| compound | space group | case | functional | remark | result | expt. |
|---|---|---|---|---|---|---|
| CdCN2 | #166 | uniaxial [11-20] strain of +1.5%, laterally clamped | HSE | - | calculated band-gap energy 3.59 eV | - |
| IrNiSi4 | #166 | - | HSE | - | density of states N(E) averaged over approximately E_F ± 0.2 eV 0.155 states/eV per atom | - |
| Lu2S | #186 | - | DFT-LDA | - | volume 21.9 Å³/atom | - |
| CrB-type VB | #63 | - | r²SCAN | - | ΔH_f -0.91 eV per atom | formation enthalpy = -138.49 kJ/mol (298 K) |
| ordered Mg0.4Zn0.6S0.2Te0.8 | #160 | - | r²SCAN | - | m_e* 0.22 m_0 | - |
| RbCsCd2As2 | P-3m1 | - | r²SCAN+D3(BJ) | doubtful: it includes the strain energy of another functional's geometry | ΔH_f -0.51 eV per atom | - |
| La2AlSi | #38 | - | GGA-PBEsol | - | density of states N(E) averaged over approximately E_F ± 0.2 eV 0.936 states/eV per atom; average electron speed at the Fermi level 2.596 10⁵ m/s; G_VRH 22.45 GPa; aggregate Young's modulus Y (VRH) 59.58 GPa; ν_H 0.327; polycrystalline longitudinal elastic wave velocity v_l 4.077 km/s | - |
| CuAlO2 | Pna21 | - | r²SCAN | - | Debye temperature Θ_D from the average sound velocity 464.6 K | - |
| Cu2CrGaO4 | #12 | - | mBEEF | - | net magnetic moment μ 0.00 μB/atom | - |
| Ga2AsBi | #122 | - | PET-MAD-S 1.6 (machine-learned potential) | without LO-TO splitting | top zone-centre optical mode 243 cm^-1 | - |
| CaScAu2Pb2 | #164 | - | r²SCAN | - | density of states N(E) averaged over approximately E_F ± 0.2 eV 0.467 states/eV per atom | - |
| Sr2Ag | #58 | at a pressure of 1 GPa | DFT-LDA | - | density of states N(E) averaged over approximately E_F ± 0.2 eV 0.677 states/eV per atom | - |
| Rh2Ga2Ge | P-3m1 | - | GGA-PBEsol | - | volume 15.4 Å³/atom | - |
| CaIn2B2O7 | #155 | at a pressure of 2 GPa | r²SCAN | - | volume 15.5 Å³/atom | - |
| ordered InAs0.25P0.75 | #221 | - | GGA-PBEsol | - | volume 20.9 Å³/atom | - |
| ZnMoN2 | #194 | (10-10) plane strained biaxially by -0.75% | PET-MAD-S 1.6+D3(BJ) (machine-learned potential) | without LO-TO splitting | top zone-centre optical mode 760 cm^-1 | - |
| NiCuZnAl | #99 | using the PdCuZnAl cell parameters | r²SCAN | - | in-plane ρ_0 × λ (⊥ c) 8.152 10⁻¹⁶ Ω m²; ρ_0λ along c 8.810 10⁻¹⁶ Ω m² | - |
| IrGa2 | #71 | - | RPA@r²SCAN | - | ΔH_f -0.37 eV per atom | - |
| InGaAlVAs4 | #6 | +1.6% strain applied along the [100] axis | SevenNet-0 (machine-learned potential) | - | volume 25.1 Å³/atom | - |
| ordered GaTe0.5Se0.5 | #160 | - | r²SCAN+D3(BJ) | - | ΔH_f -0.52 eV per atom | - |
| LuOI | #129 | using the LaOI cell parameters | HSE06+D3(BJ) | - | calculated band-gap energy 4.04 eV | - |
| MnRu2Sb | #225 | - | GGA-PBEsol | - | lowest ω_opt(Γ) (< 0 if imaginary) 183.9 cm^-1 | - |
| CaLaCoCu | #38 | - | MACE-MPA-0 (machine-learned potential) | - | lowest ω_opt(Γ) (< 0 if imaginary) 52.68 cm^-1 | - |
| Hf2PtH2 | #139 | - | SevenNet-0 (machine-learned potential) | - | lowest ω_opt(Γ) (< 0 if imaginary) -146.3 cm^-1 | - |
| SrLuCuSe2S | #36 | - | HSE | - | average S nearest-neighbor distance 2.317 Å | - |
| BaMgTe2 | #123 | - | GGA-PBEsol | - | G_VRH 18.30 GPa; aggregate Young's modulus Y (VRH) 47.03 GPa; largest normal-mode wavenumber at the simulation cell's Brillouin-zone center 152.3 cm^-1; ν_H 0.285; polycrystalline longitudinal elastic wave velocity v_l 3.532 km/s; polycrystalline shear wave velocity 1.937 km/s | - |
| ZnRh2NiC | #123 | - | vdW-DF-cx | - | ΔH_f -0.14 eV per atom | - |
| MgZrNi4 | #216 | - | EAM (force field) | - | G_VRH 57.67 GPa; aggregate Young's modulus Y (VRH) 152.6 GPa; c11 201.8 GPa; c12 115.2 GPa; c44 69.82 GPa; ν_H 0.323 | - |
| ordered MgCuAs0.25P0.75 | #107 | - | GGA-PBEsol | - | ΔH_f -0.43 eV per atom | - |
| AgCoP | #216 | using the RhCoP cell parameters | HSE12s | - | net magnetic moment μ 0.57 μB/atom | - |
| Cu2GeS3 | #44 | - | r²SCAN+D3(BJ)-ATM | - | volume 18.1 Å³/atom | - |
| AuZrPO5 | #15 | - | SevenNet-l3i5 (machine-learned potential) | - | volume 14.4 Å³/atom | - |